{"formula": "low quartz (SiO₂)", "case": "Hf(Si)-Fᵢ complex, spin-polarized, total moment 0 μB at charge state +1 and 1 μB at charge state 0, not the lowest-energy structure but a metastable one at charge state +1", "xc": "DD-r2SCAN", "remark": "the same atoms are lower as another defect; a lower electronic state was found; one vibration describes it poorly; such values missed their lab check", "Huang-Rhys parameter for charge state +1, from the relaxed geometry of charge state 0": 69, "effective phonon energy ħΩ in charge state +1, along the +1/0 configuration coordinate [meV]": 39, "Huang-Rhys parameter for charge state 0, from the relaxed geometry of charge state +1": 200, "effective phonon energy ħΩ in charge state 0, along the +1/0 configuration coordinate [meV]": 26, "full width at half maximum of the emission band at 0 K for electron capture at charge +1 [eV]": 1.23}